Within transition-state theory on r2SCAN+rVV10, the reaction Ru(EtCp)2 → C14H17Ru* + H* (by C-H scission, on the surface's metal atoms; Ru(EtCp)2 = bis(ethylcyclopentadienyl)ruthenium) at a full inhibitor layer of hexafluoroacetylacetone (enol) (bound by Hhfac → C5HO2F6* + ½ H2; 2.8 per nm²) on pristine TiN(100) (1.78 nm² supercell, gas pressure 10 Pa) (remark: not checked against measurements; from a constrained structure, not a true saddle; its electronic state is in doubt; with estimated vibrations) is found to have an Arrhenius Ea of the reaction from the adsorbed state at 250 °C of 2.88 eV, a log10 of the prefactor of the reaction from the adsorbed state in s⁻¹ at 250 °C of 13.5, a log10 of the forward rate constant from the adsorbed state (s⁻¹) at 250 °C of -14.3 and a log10 of the reactive sticking coefficient at 250 °C of -27.4. Within transition-state theory on r2SCAN+rVV10, the reaction [C2H3O2]* + Ru(cymene)(chd) → [C2H3O2]Ru(cymene)* + chd (Ru(cymene)(chd) = (1,3-cyclohexadiene)(p-cymene)ruthenium) at a full inhibitor layer of acetic acid (bound by AcOH + OH* → C2H3O2* + H2O; 3.4 per nm²) on amorphous SiO₂ with 4.1 OH/nm² (1.45 nm² supercell, gas pressure 10 Pa) (remark: not checked against measurements; from a constrained structure, not a true saddle; one patch of a glass that a learned potential made; the products lie above the transition state; the slab has a lower form; with estimated vibrations) is found to have an Arrhenius Ea of the reaction from the adsorbed state at 250 °C of 3.03 eV, a log10 of the prefactor of the reaction from the adsorbed state in s⁻¹ at 250 °C of 12.2, a log10 of the forward rate constant from the adsorbed state (s⁻¹) at 250 °C of -16.9 and a log10 of the reactive sticking coefficient at 250 °C of -31.2. The reaction RuCpEt(CO)2 → RuC9H10O2* (in which the surface's Si-N bond parts; RuCpEt(CO)2 = dicarbonyl(cyclopentadienyl)(ethyl)ruthenium) at a full inhibitor layer of acetic acid (bound by AcOH + NH2* → C2H3O2* + NH3; 4.3 per nm²) on amorphous Si3N4 with 4.3 NH2 and 4.3 NH per nm² (1.16 nm² cell, gas at 10 Pa) was studied in transition-state theory on ωB97M-V//r2SCAN+rVV10 (remark: not checked against measurements; its edge-sharing tetrahedra may be unusually reactive; one patch of a glass that a learned potential made; the slab has a lower form; with estimated vibrations), where its Arrhenius Ea of the reaction from the adsorbed state at 250 °C equals 1.81 eV, its log10 of the forward rate constant from the adsorbed state (s⁻¹) at 250 °C equals -7.1, its log10 of the backward rate constant (s⁻¹) at 250 °C equals -0.7 and its log10 of the site-normalised forward rate (s⁻¹) at 250 °C, reverse step neglected equals -13.0. The reaction HfCl4 → HfCl4* (between the inhibitors) at a full inhibitor layer of trimethoxy(propyl)silane (bound by Si(nPr)(OMe)3 → SiC5H13O2* + CH2O* + ½ H2; 2.0 per nm²), less one molecule per cell, on bare Mo(110) (1.54 nm² cell, gas at 10 Pa) was studied in transition-state theory on r2SCAN+rVV10 (remark: not checked against measurements; from a constrained structure, not a true saddle; the top may be a constrained point on the way into the layer; with estimated vibrations), where its Arrhenius Ea of the reaction from the adsorbed state at 250 °C equals 1.95 eV, its log10 of the prefactor of the reaction from the adsorbed state in s⁻¹ at 250 °C equals 13.5, its log10 of the forward rate constant from the adsorbed state (s⁻¹) at 250 °C equals -5.3, its log10 of the backward rate constant (s⁻¹) at 250 °C equals -7.9 and its log10 of the reactive sticking coefficient at 250 °C equals 0.0. Within transition-state theory on HSE06-D3(BJ)//r2SCAN+rVV10, the reaction OH* + aniline → NHPh* + H2O on hydroxylated monoclinic ZrO2(-111), with 4.5 bridging OH per nm² (1.33 nm² cell, gas at 10 Pa) (remark: r2SCAN+rVV10 missed its lab check on sticking probabilities; includes a rearrangement of the surface) is found to have an Arrhenius Ea of the reaction from the adsorbed state at 250 °C of 0.32 eV and a log10 of the forward rate constant from the adsorbed state (s⁻¹) at 250 °C of 9.4. Within transition-state theory on r2SCAN+rVV10, the reaction Hf(NMe2)4 → C8H23HfN4* + H* (by C-H scission, on the surface's metal atoms; Hf(NMe2)4 = tetrakis(dimethylamido)hafnium) on (2×2)-O/Ru(0001) with 1/4 ML of O at hcp sites (1.01 nm² supercell, gas pressure 10 Pa) (remark: this method missed its lab check on sticking probabilities; crowded by its periodic images; with estimated vibrations) is found to have an Arrhenius Ea of the reaction from the adsorbed state at 250 °C of 0.56 eV, a log10 of the prefactor of the reaction from the adsorbed state in s⁻¹ at 250 °C of 14.4, a log10 of the forward rate constant from the adsorbed state (s⁻¹) at 250 °C of 9.1, a log10 of the backward rate constant (s⁻¹) at 250 °C of 12.5 and a log10 of the reactive sticking coefficient at 250 °C of 0.0. Within transition-state theory on r2SCAN+rVV10, the reaction O-H* + MoCl5 → O-MoCl4* + HCl at a full inhibitor layer of (dimethylamino)trimethylsilane (bound by SiMe3(NMe2) + H* → SiC3H9* + C2H7N; 2.8 per nm²), less one molecule per cell, on Cu2O(100) with 5.6 bridging OH per nm² (a model of copper's native oxide) (1.43 nm² cell, gas at 10 Pa) (remark: not checked against measurements; with estimated vibrations) is found to have an Arrhenius Ea of the reaction from the adsorbed state at 400 °C of 1.12 eV, a log10 of the prefactor of the reaction from the adsorbed state in s⁻¹ at 400 °C of 12.9, a log10 of the forward rate constant from the adsorbed state (s⁻¹) at 400 °C of 4.5, a log10 of the backward rate constant (s⁻¹) at 400 °C of 10.4 and a log10 of the reactive sticking coefficient at 400 °C of 0.0. The reaction O-H* + Mo(MeCp)(CO)2(NO) → O-Mo(CO)2(NO)* + MeCpH (Mo(MeCp)(CO)2(NO) = dicarbonyl(methylcyclopentadienyl)(nitrosyl)molybdenum) at a full inhibitor layer of (dimethylamino)trimethylsilane (bound by SiMe3(NMe2) + H* → SiC3H9* + C2H7N; 2.7 per nm²) on amorphous Al₂O₃ with 7.2 OH/nm² (1.11 nm² supercell, gas pressure 10 Pa) was studied in transition-state theory on r2SCAN+rVV10 (remark: not checked against measurements; from a constrained structure, not a true saddle; one patch of a glass that a learned potential made; the slab has a lower form; with estimated vibrations), where its Arrhenius Ea of the reaction from the adsorbed state at 250 °C equals 2.41 eV, its log10 of the prefactor of the reaction from the adsorbed state in s⁻¹ at 250 °C equals 11.7, its log10 of the forward rate constant from the adsorbed state (s⁻¹) at 250 °C equals -11.5, its log10 of the backward rate constant (s⁻¹) at 250 °C equals 12.3 and its log10 of the reactive sticking coefficient at 250 °C equals -23.2. The reaction [C2H3O2]* + MoO2Cl2 → Cl* + [C2H3O2]MoO2Cl* at a full inhibitor layer of acetic acid (bound by AcOH + OH* → C2H3O2* + H2O; 3.9 per nm²) on amorphous Ta2O5 with 4.7 OH per nm² (1.27 nm² cell, gas at 10 Pa) was studied in transition-state theory on optB88-vdW//r2SCAN+rVV10 (remark: not checked against measurements; a lower path may exist; from a constrained structure, not a true saddle; one patch of a glass that a learned potential made; the reference layer relaxed to a lower form; the slab has a lower form; the top may be a constrained point on the way into the layer; with estimated vibrations), where its Arrhenius Ea of the reaction from the adsorbed state at 400 °C equals 0.72 eV, its log10 of the forward rate constant from the adsorbed state (s⁻¹) at 400 °C equals 8.2 and its log10 of the site-normalised forward rate (s⁻¹) at 400 °C, reverse step neglected equals 3.0. The reaction [CHO2]* + MoCl5 → Cl* + [CHO2]MoCl4* at a full inhibitor layer of HCOOH (bound by HCOOH → CHO2* + ½ H2; 7.4 per nm²) on clean W(110) (1.48 nm² supercell, gas pressure 10 Pa) was studied in transition-state theory on rev-vdW-DF2//r2SCAN+rVV10 (remark: not checked against measurements; with estimated vibrations), where its Arrhenius Ea of the reaction from the adsorbed state at 400 °C equals 1.56 eV, its log10 of the forward rate constant from the adsorbed state (s⁻¹) at 400 °C equals 1.5, its log10 of the backward rate constant (s⁻¹) at 400 °C equals 5.6 and its log10 of the site-normalised forward rate (s⁻¹) at 400 °C, reverse step neglected equals -0.5. The reaction N-H* + Hf(MeCp)2Me(OMe) → N-Hf(MeCp)2(OMe)* + CH4 (Hf(MeCp)2Me(OMe) = methoxo(methyl)bis(methylcyclopentadienyl)hafnium) on AlN(0001), with NH2 on three in four of the top Al atoms and NH3 on the rest (1.00 nm² cell, gas at 10 Pa) was studied in transition-state theory on rev-vdW-DF2//r2SCAN+rVV10 (remark: this method missed its lab check on sticking probabilities; an approximate top, which may be no true saddle; the polar slab has an unscreened field; the saddle may be that of another motion), where its Arrhenius Ea of the reaction from the adsorbed state at 250 °C equals 2.02 eV, its log10 of the forward rate constant from the adsorbed state (s⁻¹) at 250 °C equals -8.1, its log10 of the backward rate constant (s⁻¹) at 250 °C equals -1.7 and its log10 of the reactive sticking coefficient at 250 °C equals -20.2. The reaction O-H* + Hf(OtBu)4 → O-Hf(OtBu)3* + tBuOH (Hf(OtBu)4 = tetrakis(tert-butoxo)hafnium) at a full inhibitor layer of butylphosphonic acid (bound by BuPO3H2 + OH* → PC4H10O3* + H2O; 3.3 per nm²), less one molecule per cell, on amorphous HfO₂ with 6.7 OH/nm² (1.19 nm² supercell, gas pressure 10 Pa) was studied in transition-state theory on optB88-vdW//r2SCAN+rVV10 (remark: not checked against measurements; a surface atom is drawn up, over an unknown barrier; an unconfirmed saddle; crowded by its periodic images; one patch of a glass that a learned potential made; with estimated vibrations), where its Arrhenius Ea of the reaction from the adsorbed state at 250 °C equals 0.84 eV and its log10 of the forward rate constant from the adsorbed state (s⁻¹) at 250 °C equals 4.2. Within transition-state theory on HSE06-D3(BJ)//r2SCAN+rVV10, the reaction O-H* + Si3H8 → O-SiH(SiH3)2* + H2 on amorphous Si2N2O with 1.7 NH2, 3.4 OH and 3.4 NH per nm² (1.18 nm² cell, gas at 10 Pa) (remark: r2SCAN+rVV10 missed its lab check on sticking probabilities; its edge-sharing tetrahedra may be unusually reactive; one patch of a glass that a learned potential made; the slab has a lower form) is found to have an Arrhenius Ea of the reaction from the adsorbed state at 250 °C of 1.34 eV, a log10 of the forward rate constant from the adsorbed state (s⁻¹) at 250 °C of -0.4, a log10 of the backward rate constant (s⁻¹) at 250 °C of -5.5 and a log10 of the reactive sticking coefficient at 250 °C of -11.7. Within transition-state theory on optB88-vdW//r2SCAN+rVV10, the reaction C5H14NSi* + H2 → SiMe3(NMe2) + H* at a full inhibitor layer of (dimethylamino)trimethylsilane (bound by SiMe3(NMe2) → SiC5H14N* + ½ H2; 1.8 per nm²) on bare Pt(111) (1.67 nm² cell, gas at 10 Pa) (remark: r2SCAN+rVV10 missed its lab check on layers' densities and losses) is found to have an Arrhenius Ea of the reaction from the adsorbed state at 250 °C of 0.42 eV, a log10 of the forward rate constant from the adsorbed state (s⁻¹) at 250 °C of 8.3, a log10 of the backward rate constant (s⁻¹) at 250 °C of 4.7, an Arrhenius-form activation energy for release of the gaseous product from the surface at 250 °C of 1.11 eV, a log10 k_des (k_des in s⁻¹) for the gaseous product at 250 °C of 8.0 and a log10 of the reactive sticking coefficient at 250 °C of -5.5. Within transition-state theory on HSE06-D3(BJ)//r2SCAN+rVV10, the reaction O-H* + Hf(NMe2)4 → O-Hf(NMe2)3* + HNMe2 (Hf(NMe2)4 = tetrakis(dimethylamido)hafnium) at a full inhibitor layer of butanethiol (bound by BuSH + OH* → C4H9S* + H2O; 2.7 per nm²), less one molecule per cell, on amorphous TiO2 with 4.1 OH per nm² (1.46 nm² cell, gas at 10 Pa) (remark: not checked against measurements; from a constrained structure, not a true saddle; one patch of a glass that a learned potential made; the true top may be higher; with estimated vibrations) is found to have an Arrhenius Ea of the reaction from the adsorbed state at 250 °C of 0.53 eV, a log10 of the forward rate constant from the adsorbed state (s⁻¹) at 250 °C of 8.0, a log10 of the backward rate constant (s⁻¹) at 250 °C of 3.2 and a log10 of the reactive sticking coefficient at 250 °C of 0.0. The reaction MoF6 → MoF5* + F* on clean Cu(100) (1.01 nm² supercell, gas pressure 10 Pa) was studied in transition-state theory on optB88-vdW//r2SCAN+rVV10 (remark: r2SCAN+rVV10 missed its lab check on sticking probabilities), where its Arrhenius Ea of the reaction from the adsorbed state at 250 °C equals 1.12 eV, its log10 of the forward rate constant from the adsorbed state (s⁻¹) at 250 °C equals 0.8, its log10 of the backward rate constant (s⁻¹) at 250 °C equals 8.2 and its log10 of the site-normalised forward rate (s⁻¹) at 250 °C, reverse step neglected equals 0.8. The reaction O-H* + butanal → O-(butanal·H)* on amorphous WO3 with 4.1 OH per nm² (a model of tungsten's native oxide) (1.46 nm² cell, gas at 10 Pa) was studied in transition-state theory on HSE06-D3(BJ)//r2SCAN+rVV10 (remark: r2SCAN+rVV10 missed its lab check on sticking probabilities; one patch of a glass that a learned potential made), where its Arrhenius Ea of the reaction from the adsorbed state at 250 °C equals 0.43 eV, its log10 of the forward rate constant from the adsorbed state (s⁻¹) at 250 °C equals 7.6, its log10 of the backward rate constant (s⁻¹) at 250 °C equals 10.9 and its log10 of the site-normalised forward rate (s⁻¹) at 250 °C, reverse step neglected equals 3.1. The reaction Mo(NMe2)4 → C8H23MoN4* + H* (by C-H scission; Mo(NMe2)4 = tetrakis(dimethylamido)molybdenum) on clean C54-TiSi₂(001) (1.57 nm² supercell, gas pressure 10 Pa) was studied in transition-state theory on optB88-vdW//r2SCAN+rVV10 (remark: r2SCAN+rVV10 missed its lab check on sticking probabilities; other bonds change too; the slab has a lower form), where its Arrhenius Ea of the reaction from the adsorbed state at 250 °C equals 0.60 eV, its log10 of the forward rate constant from the adsorbed state (s⁻¹) at 250 °C equals 6.5, its log10 of the backward rate constant (s⁻¹) at 250 °C equals 11.2 and its log10 of the reactive sticking coefficient at 250 °C equals 0.0. Within transition-state theory on rev-vdW-DF2//r2SCAN+rVV10, the reaction Ru(EtCp)2 → Ru(EtCp)* + EtCp* (Ru(EtCp)2 = bis(ethylcyclopentadienyl)ruthenium) at a full inhibitor layer of (dimethylamino)trimethylsilane (bound by SiMe3(NMe2) → SiC5H14N* + ½ H2; 2.0 per nm²), less one molecule per cell, on clean Co(0001) (1.47 nm² supercell, gas pressure 10 Pa) (remark: not checked against measurements; from a constrained structure, not a true saddle; with estimated vibrations) is found to have an Arrhenius Ea of the reaction from the adsorbed state at 250 °C of 0.95 eV, a log10 of the forward rate constant from the adsorbed state (s⁻¹) at 250 °C of 4.0, a log10 of the backward rate constant (s⁻¹) at 250 °C of -2.2 and a log10 of the site-normalised forward rate (s⁻¹) at 250 °C, reverse step neglected of -0.3. Within transition-state theory on rev-vdW-DF2//r2SCAN+rVV10, the reaction O-H* + Si(nPr)(OMe)3 → O-Si(nPr)(OMe)2* + MeOH (Si(nPr)(OMe)3 = trimethoxy(propyl)silane) on amorphous MoO3 with 4.1 OH per nm² (a model of molybdenum's native oxide) (1.46 nm² cell, gas at 10 Pa) (remark: this method missed its lab check on sticking probabilities; a lower path may exist; one patch of a glass that a learned potential made) is found to have an Arrhenius Ea of the reaction from the adsorbed state at 250 °C of 1.06 eV, a log10 of the forward rate constant from the adsorbed state (s⁻¹) at 250 °C of 1.7, a log10 of the backward rate constant (s⁻¹) at 250 °C of 3.6 and a log10 of the reactive sticking coefficient at 250 °C of -9.4.